Crystal, Space group, System, Theory, Remark, Result
"trisilylamine adsorbed on hydroxylated bixbyite In2O3(111), with 3.4 bridging OH per nm²", -, "not dissociated, surface concentration 0.56E14 cm-2", rev-vdW-DF2//r2SCAN+rVV10, "not checked against measurements; at best metastable, as a reacted form is lower in r2SCAN+rVV10; a bond of the surface opens", adsorption energy (negative if bound) -0.92 eV
perovskite SrHfO3 with Sr partly replaced by 1 Bi and 1 K in 8 formula units, -, "lowest-energy config. found, stress = 0, SG Pm, pseudocubic a ≤ b ≤ c, single domain, 0 K, const. strain", GGA-PBEsol, "not checked against measurements; the field probably drives it into or near another form; the cell is polar, so this may be a frozen ferroelectric's response", permittivity between fields of ±1 MV/cm (along a) 92.1; polarization induced by 1 MV/cm (along a) 8.06 μC/cm²; energy density stored at 1 MV/cm (along a) 4.19 J/cm³
a 5-atom Fe cluster on Cu(100), -, unreacted with the surface, r2SCAN+rVV10, this method missed its lab check, energy of the heaped or upright form less the flat-lying form -0.14 eV
Ta on the Cu site at the (112)[1-10] symmetric tilt grain boundary of θ-CuAl2, -, segregant areal density 1.21 nm^-2, PBEsol + Landauer transport, the same calculation in r2SCAN missed its lab check on pure metals' clean boundaries; may include another fault beside the boundary; a lower structure may exist; may not be converged, specific resistance added to the clean boundary's 0.295 fΩ m²; specific resistance 0.811 fΩ m²; mean electron reflection probability 45.5 %; Landauer conductance per area 0.5607 ×10¹⁵ S/m²
reaction Mo(CH2CHCH2)Cp(CO)2* + O* → MoCp(CO)2* + CH2CH(CH2)O* on Mo(321) precovered with 10.8 O per nm², -, 1.67 nm² of surface per periodic cell, rev-vdW-DF2, "this method missed its lab check on clean surfaces' barriers; the barrier may be far too high, as the path may not begin at the reactant's lowest pose; the surface itself rearranges; the program warned about an electronic state; the layer rearranges into a higher form than its reference, and a lower one may exist; the path's real top is probably higher; the clean surface's value is doubtful; the clean surface was searched harder than the layer; only an estimate, as no saddle converged; it binds differently on the clean surface; the clean surface's cell may differ in width; further bonds break past the saddle", "energy of the transition state less that on the clean surface, both relative to the gas 8.16 eV"
Cu3Al, Pmmn, "free-standing 0.45 nm thick (001) film, with the a axis shorter than b, 4 atomic layers, both faces Al/Cu-terminated and cut 0.77 Å above the next Cu layer, 300 K, current along [100]", RPBE on rescaled r2SCAN geometries, not checked against measurements, ballistic conductance per width 6.66 G₀/nm; ballistic conductance per cross-sectional area 1.13 ×10¹⁵ S/m²; ratio to the bulk's ballistic conductance per area 1.11; ratio to the bulk's conductivity (at the same constant relaxation time) 0.997
gaseous B(vinyl)Cl2, -, name: dichloro(vinyl)borane, binary-encounter-Bethe (BEB) theory on G0W0 levels//ωB97X-D3(BJ), not checked against measurements, total electron-impact ionization cross section at 100 eV 13.0 Å²; total electron-impact ionization cross section at 200 eV 10.1 Å²; total electron-impact ionization cross section at 500 eV 5.79 Å²; total electron-impact ionization cross section at 1000 eV 3.48 Å²
"silanol-terminated SiO2(101) in the α-cristobalite structure, α_OH = 4.9 OH/nm² (single silanols only)", -, "reaction O-V(NEtMe)3* → O-VH(NEtMe)2* + MeN=CHMe (β-hydride elimination; following O-H* + V(NEtMe)4 → O-V(NEtMe)3* + HNEtMe; the grafted V is bonded to one O of the surface), cell cross-section 1.63 nm² parallel to the surface", transition-state theory on ωB97M-V//r2SCAN+rVV10, not checked against measurements; the products lie above the transition state, log10 of the rate constant of crossing the barrier in s⁻¹ (100 °C) -12.1; log10 of the rate constant of crossing the barrier in s⁻¹ (200 °C) -6.9; log10 of the rate constant of crossing the barrier in s⁻¹ (300 °C) -3.5; log10 of the rate constant of crossing the barrier in s⁻¹ (400 °C) -1.1
Cu substituting for W at the tetragonal WSi2(110)/Ta-terminated WC-type TaN(0001) coincidence interface, -, "A = 0.71 nm² per solute, coincidence lattice of 4:9 surface meshes, azimuthal rotation 0.2°, TaN strained by 3.1% and 2.3%", RPBE, "the same calculation in r2SCAN missed its lab check; an idealized interface, with no sites tried inside the TaN; the conductor would break within itself first", Rice-Wang change in the work of separation per solute atom (negative if embrittling) (solute on the WSi2 fracture surface) -0.70 eV
amorphous In-Ga-Zn oxide (In:Ga:Zn = 3:1:1), -, "O atom (bonded to 2 In and 1 Ga; to 2 In and 2 Ga without the defect; 3.26 Å from the defect) at an O vacancy (charge 0; the missing O was bonded to 2 In and 2 Zn; nearest metals In at 1.6 Å, In at 1.8 Å, Zn at 2.3 Å, Zn at 2.5 Å and Zn at 3.2 Å)", LAK on r2SCAN geometries, such values missed their lab check; a learned potential made the glass; includes a lasting rearrangement of the glass, quadrupole coupling C_Q of ¹⁷O 2.79 MHz
InP (indium phosphide), -, "nitrogen–phosphorus complex (N_P–P_In), most stable geometry for each charge state", DD-r2SCAN, the pair may not be bound, "relaxation volume (charge +2, Fermi level at the valence band top) -28.3 Å³; relaxation volume (charge +2, Fermi level at the conduction band bottom) -0.2 Å³; slope of the formation energy with tensile biaxial strain in the (001) plane (charge +2, Fermi level at the valence band top, minimum over orientations) 70 meV/%; slope of the formation energy with tensile biaxial strain in the (001) plane (charge +2, Fermi level at the valence band top, maximum over orientations) 136 meV/%; slope of the formation energy with tensile strain under uniaxial stress along [110] (charge +2, Fermi level at the valence band top, minimum over orientations) 5 meV/%; slope of the formation energy with tensile strain under uniaxial stress along [110] (charge +2, Fermi level at the valence band top, maximum over orientations) 88 meV/%"
Ga-Zn-O in the amorphous phase (Ga:Zn at. ratio 1:2), -, "O atom (bonded to 1 Ga and 2 Zn; 2.75 Å from the defect) at interstitial H (charge -1; as H on metal; nearest metals Zn at 1.7 Å, Zn at 1.8 Å, Zn at 2.7 Å, Zn at 3.0 Å and Zn at 3.3 Å)", HSE06 on r2SCAN geometries, such values missed their lab check; a learned potential made the glass; usually not the lowest form at this charge; includes a lasting rearrangement of the glass, quadrupole coupling C_Q of ¹⁷O 4.81 MHz
single Si vacancy in the near-interface region of Si2N2O on (001)-oriented Si, -, "3.5 Å into the Si from interface 1, at a site bonded to 4 Si", HSE06 hybrid DFT, one site in one model; one charge is only metastable; this method missed its lab check, transition level above valence band of Si (-2/-3) 1.53 eV; transition level below conduction band of Si (-2/-3) -0.40 eV; transition level above valence band of amorphous Si2N2O (-2/-3) 3.02 eV; transition level below conduction band of amorphous Si2N2O (-2/-3) 1.99 eV
gaseous GeMe(OH)2, -, name: dihydroxo(methyl)germanium, binary-encounter-Bethe (BEB) theory on G0W0 levels//ωB97X-D3(BJ), not checked against measurements, total electron-impact ionization cross section at 10 eV 0.176 Å²; total electron-impact ionization cross section at 12 eV 0.424 Å²; total electron-impact ionization cross section at 15 eV 1.40 Å²; total electron-impact ionization cross section at 20 eV 3.70 Å²; total electron-impact ionization cross section at 30 eV 7.03 Å²; total electron-impact ionization cross section at 50 eV 9.89 Å²
"La-Mo co-doped m-HfO2 (P21/c), 12.5 cat% La and 6.25 cat% Mo", -, "fully relaxed Hf26La4Mo2O64 supercell, one special quasi-random structure", HSE06 hybrid DFT, not checked against measurements; the monoclinic phase is strongly distorted, shortest edge of the pseudocubic cell 5.147 Å; middle edge of the pseudocubic cell 5.212 Å; longest edge of the pseudocubic cell 5.499 Å
Co, P63/mmc, "step along [-12-10] (that of faces tilted towards (0001)) on the (10-11) surface, unreconstructed, terrace ending in a close pair of planes, one layer high, from the vicinal (20-23) surface with terraces 10.0 Å wide, second lowest-energy edge termination in PBEsol, whose least coordinated atom is Co with 7 neighbours, mean over the Co atoms with 9 neighbours within 2.92 Å", GGA-PBEsol, -, outward displacement from the bulk site (normal to the vicinal surface) -0.03 Å; mean change in its bond lengths from the bulk -0.7 %; centre of its occupied d states (relative to the Fermi level) -2.03 eV; atomic magnetic moment 1.71 μB